crystal; space group; functional; volume [Å³ per atom]
MgRh2Si; Fm-3m; AM05; 13.2